Simulation summary

Q: What does r²SCAN give for wurtzite SiGe?
A: The maximum phonon frequency at Γ (simulation cell) is 412.5 cm^-1.

Q: What does r2SCAN+D3(BJ) give for K2Ba2AsP in P-4m2?
A: The maximum phonon frequency at Γ (simulation cell) is 196.3 cm^-1.

Task: estimate the HSE06+D3 result for As4Se3SBr4 in Cm, monoclinic.
Answer: maximum phonon frequency at Γ (simulation cell) 360.9 cm^-1 and enthalpy of mixing ΔH_mix from the P21/m end members AsSeBr and AsSBr -1.173 meV/atom

Q: What does r²SCAN give for Sr4Br7Cl in Pm, monoclinic?
A: The maximum phonon frequency at Γ (simulation cell) is 177.3 cm^-1 and the enthalpy of mixing ΔH_mix from the Pnma end members SrBr2 and SrCl2 is 3.046 meV/atom.

Task: estimate the r²SCAN result for ZnSe in P6422.
Answer: maximum phonon frequency at Γ (simulation cell) 227.9 cm^-1

Q: What does r²SCAN give for B4SbAs3 in P-43m, cubic?
A: The maximum phonon frequency at Γ (simulation cell) is 750.1 cm^-1 and the enthalpy of mixing ΔH_mix from the F-43m end members BAs and BSb is 57.19 meV/atom.

Task: estimate the HSE06 result for Tl2SBr5Cl in I4mm, tetragonal.
Answer: maximum phonon frequency at Γ (simulation cell) 309.4 cm^-1

Q: What does PBEsol give for Ga4NSb2As in I-42m, tetragonal?
A: The maximum phonon frequency at Γ (simulation cell) is 497.1 cm^-1.

Q: What does PET-OMat-S+D3(BJ) (machine-learned potential) give for Ca2SbN3 in C2/c, monoclinic?
A: The maximum phonon frequency at Γ (simulation cell) is 650.5 cm^-1.

Q: What does HSE06 give for CuGaSSe in I212121, orthorhombic?
A: The maximum phonon frequency at Γ (simulation cell) is 340.6 cm^-1.

Task: estimate the PET-OMat-S+D3(BJ) (machine-learned potential) result for Si2TeS3 in Cm, monoclinic.
Answer: maximum phonon frequency at Γ (simulation cell) 575.4 cm^-1

Task: estimate the r²SCAN result for NbVF6 in I4/mmm (+4.5% biaxial strain in the (001) plane, other dimensions held).
Answer: maximum phonon frequency at Γ (simulation cell) 569.1 cm^-1, largest local magnetic moment (spin contribution) 2.333 μB, energy relative to the unstrained structure 44.60 meV/atom and average in-plane stress (σxx + σyy)/2 (tensile > 0) 8.465 GPa